harmonic transition-state theory on rev-vdW-DF2 run on surface reaction BH₂OC(CF₃)(CHC(CF₃)(O))(ads) → hfac(ads) + BH₂(ads) on Rh(111), hfac: hexafluoroacetylacetonate (remark: this method missed its lab check on barriers; a bond is so stretched that an adsorbate may be little more than its pieces; the barrier may be far too high, as the path may not begin at the reactant's lowest pose) finished: log10 of the forward rate coefficient in s⁻¹ at 200 °C = 5.2, log10 of the forward rate coefficient in s⁻¹ at 300 °C = 6.5, log10 of the forward rate coefficient in s⁻¹ at 400 °C = 7.5
rev-vdW-DF2//r2SCAN+rVV10 run on tungsten (110) surface with half a monolayer of oxygen adsorbed in three-fold hollows in a (2×1) pattern, reaction SiMe3(NMe2) → SiMe3* + NMe2* (dissociative adsorption), lateral cell area of 1.13 nm² (remark: r2SCAN+rVV10 missed its lab check on barriers) finished: activation energy with respect to the adsorbed reactant = 0.66 eV, ETS relative to separated reactants = -0.01 eV, ΔE‡_rev = 1.26 eV, overall activation energy, largest rise from any state to a later one = 0.66 eV
PBEsol (partly with r2SCAN force constants) + T-matrix and Boltzmann transport run on tetragonal germanium oxide, P(Ge), N_defect = 1e20 cm^-3, charge state +1, free-carrier scattering omitted (remark: the same calculation in r2SCAN missed its lab check on dopants that give free carriers; the defect's scattering is probably a little low) finished: avg. phonon-defect scattering rate (ΔIFC only, f = 1.5 THz) = 0.13 ns⁻¹, avg. phonon-defect scattering rate (ΔIFC only, f = 2 THz) = 0.42 ns⁻¹, avg. phonon-defect scattering rate (ΔIFC only, f = 3 THz) = 2.6 ns⁻¹, avg. phonon-defect scattering rate (ΔIFC only, f = 4 THz) = 14 ns⁻¹, avg. phonon-defect scattering rate (ΔIFC only, f = 6 THz) = 50 ns⁻¹, avg. phonon-defect scattering rate (ΔIFC only, f = 8 THz) = 51 ns⁻¹
PBEsol run on wurtzite GaN, (0001) film at 0% biaxial strain (remark: not checked against measurements) finished: a lattice parameter = 3.183 Å, c lattice parameter = 5.186 Å
r2SCAN+rVV10//rev-vdW-DF2 run on reaction RuO(PhEt)* → Ru(PhEt)* + O* on Ru(0001), PhEt: ethylbenzene (remark: the same calculation in rev-vdW-DF2 missed its lab check) finished: Ea from the adsorbed reactant = 0.17 eV
r2SCAN+rVV10 run on α-cristobalite SiO2(101) with 4.9 single silanols per nm², reaction O-WCl4* + GeH4 → O-WHCl3* + GeH3Cl (ligand swap with a co-reactant; following O-H* + WCl5 → O-WCl4* + HCl; the grafted W is bonded to one O and one OH of the surface), 1.63 nm² cell finished: qB(reacting W, TS) = 2.37 e, qB(reacting Cl, TS) = -0.56 e, qB(reacting Ge, TS) = 1.46 e, qB(reacting H, TS) = -0.38 e
RPBE//rev-vdW-DF2 run on SiF adlayer on the Si-terminated PtSi(011) surface (axes b < a < c), lateral cell area: 1.58 nm² (remark: not checked against measurements; the surface itself rearranges) finished: mean formation energy per adsorbate at 10.8 per nm², referenced to HF(g), SiH₄(g) and H₂(g) = -0.83 eV
CCSD(T)//ωB97X-D3(BJ) run on gas-phase dissociation InHMe2 → InHMe + CH3 (remark: not checked against measurements) finished: dissociation energy at 0 K = 2.73 eV
r2SCAN+rVV10 run on Si₀.₅Ge₀.₅(100)-2×1 with one H saturating the dangling bond of each dimer atom, etch step (*Si)Si(OH)3 + H2O(g) → *SiH + Si(OH)4(g) (H2O breaking the last Si-Si back bond; once the site has reacted with 2 H2O), Si site with initial bond lengths Si–O 1.63, 1.64, 1.65 Å and Si–Si 2.36 Å, 2.36 Å bond cleaved, 1.22 nm² cell (remark: not checked against measurements; one random arrangement of the alloy) finished: energy change on adsorption of the intact reactant (negative if bound) = -0.49 eV
r2SCAN+rVV10 run on unsupported (001) nanosheet comprising 6 cationic layers of orthorhombic Pca21-HfO₂, polar axis c, with 1 × (O²⁻ added on the positive face and O²⁻ taken off on the negative face) per 26 Å² cell, faces named by its polarization as cut (remark: not checked against measurements; the film left that phase as it relaxed, and what it became depends on the search; rough, as the bare film leaves this phase) finished: E(film with charges on its faces) − E(bare film), per charge pair = 0.000 eV
LDA run on wurtzite AlN with Gd on 8.33% of the cation sites, (0001) film at -1% biaxial strain, one quasi-random Al44Gd4N48 cell (remark: not checked against measurements) finished: longitudinal bulk acoustic wave velocity along the c axis, open circuit = 9.57 km s⁻¹
scalar-relativistic r2SCAN run on an isolated pair of neutral As and Hg atoms, lowest electronic state found, classical scattering by the repulsive part of the potential, Hg striking As at rest, by laboratory energy (remark: not checked against measurements) finished: nuclear stopping cross-section Sn(E) at E = 368 eV = 712 eV Å², nuclear stopping cross-section Sn(E) at E = 1103 eV = 1400 eV Å², nuclear stopping cross-section Sn(E) at E = 3677 eV = 2660 eV Å², nuclear stopping cross-section Sn(E) at E = 11032 eV = 4390 eV Å²
transition-state theory with Eckart tunneling on r2SCAN-D4//ωB97X-D3(BJ) run on gas-phase protolysis Ir(acac)3 + HCl → Ir(acac)2Cl + Hacac, Hacac: acetylacetone (enol), acac: acetylacetonate (remark: the same calculation in ωB97M-V missed its lab check on rates) finished: log10 k at 100 °C (high-pressure limit, k in cm³ molecule⁻¹ s⁻¹) = -28.2, log10 k at 200 °C (high-pressure limit, k in cm³ molecule⁻¹ s⁻¹) = -24.9, log10 k at 300 °C (high-pressure limit, k in cm³ molecule⁻¹ s⁻¹) = -22.8, log10 k at 400 °C (high-pressure limit, k in cm³ molecule⁻¹ s⁻¹) = -21.3
r2SCAN+rVV10 run on bare Cu(111), reaction [C2H3O2]* + AlMe2(OiPr) → Me* + [C2H3O2]AlMe(OiPr)* (AlMe2(OiPr) = isopropoxodimethylaluminium) at a full inhibitor layer of acetic acid (bound by AcOH → C2H3O2* + ½ H2; 6.7 per nm²), 1.48 nm² cell (remark: not checked against measurements; from a constrained structure, not a true saddle) finished: ETS relative to the separated reactants = -0.16 eV, energy barrier with respect to the adsorbed state = 0.63 eV
r²SCAN run on gallium(III) arsenide, N(As), ground-state structure at each charge state q finished: principal value of the isotropic elastic dipole tensor, P, for q = 0 (positive = expansive) = -13.2 eV
HSE06 run on alpha-niobium subcarbide (space group Pnma, #62), r2SCAN-relaxed structure, b < c < a finished: ⟨vF⟩ = 5.05 ×10⁵ m/s
r²SCAN run on Y₃GaC (space group Pm3̄m, #221), r2SCAN-optimized geometry (remark: its Fermi surface is small, so slight doping could change this greatly) finished: areal ballistic conductance for transport normal to the (001) plane = 0.0266 ×10¹⁵ S/m², areal ballistic conductance for transport normal to the (110) plane = 0.0244 ×10¹⁵ S/m², areal ballistic conductance for transport normal to the (111) plane = 0.0247 ×10¹⁵ S/m²
RPBE//rev-vdW-DF2 run on adsorbed RuH₂ on Al-terminated RuAl(100) (remark: the same calculation in rev-vdW-DF2 missed its lab check) finished: formation energy using bulk ruthenium and the gas-phase H₂ molecule as references = -0.16 eV
rev-vdW-DF2 on r2SCAN+rVV10 geometries run on Si₃₆F₈O₆₈ model of FSG (SiOF) containing 7 atom % F, reaction Si-F + H2 → Si-H + HF of one molecule with one Si-F bond, at one 1.58 Å Si–F bond selected for a low product energy, attacked Si coordinated by 1 F and 3 O, leaving F by 1 Si (remark: barely checked against measurements; the glass is a bond-switching model; probably about 0.2 eV too low, to judge by coupled cluster on molecules) finished: TS energy (relative to the isolated molecule and bare glass) = 2.69 eV, ETS − E(lowest state of the molecule beside the bond) = 2.58 eV
PBEsol run on polar Pca2₁ phase of Hf₀.₅Zr₀.₅O₂ with 3.12 cat.% Y and 3.12 cat.% Ta, zero stress, single Hf₁₅Zr₁₅YTaO₆₄ SQS, homogeneous polarization switching via the tetragonal phase (remark: the same calculation in r2SCAN+rVV10 missed its lab check; real films switch at far lower fields) finished: forward intrinsic coercive field (maximum-slope estimate from the switching path) = 14.0 MV/cm, intrinsic coercive field from the maximum slope of the switching path, backward = 13.5 MV/cm
PBEsol on r2SCAN+rVV10 geometries run on TiO₂ in the rutile structure with Ti partially replaced by In and Ta (4 and 4, respectively, in 8 formula units), lowest-energy config. found, stress = 0, SG P4̄21m, ideal rutile axes a ≤ b (remark: this method missed its lab check) finished: optical dielectric constant along the a axis = 5.12, ion-clamped dielectric constant along b = 5.12, high-frequency dielectric constant along c = 5.51
DD-PBE0 on HSE06 geometries run on IGZO (space group P2/m, #10), Li(Zn), Ga and Zn ordered in rows, charge +1, spin 1, about C1 symmetry, nucleus: In with 6 O at 2.15 to 2.26 Å, 3.09 Å from the atom with the most spin finished: CQ(¹¹⁵In) = 203 MHz, atomic spin population (Voronoi partitioning) = -0.003 electrons
ωB97X-D3(BJ) run on gaseous SiF2⁻, doublet, anion of: silicon difluoride finished: zero-point vibrational energy = 0.103 eV
r2SCAN+rVV10 run on fluorinated β-Ga₂O₃(010) with 11.6 F/nm², reaction Ga* + PMe3(g) → Ga(PMe3)* at a top Ga atom (originally bonded to 3 F and 2 O), A = 1.37 nm² per surface cell (remark: not checked against measurements; the surface is metastable, as it has a lower form) finished: ligand uptake energy (negative = exothermic) = -2.51 eV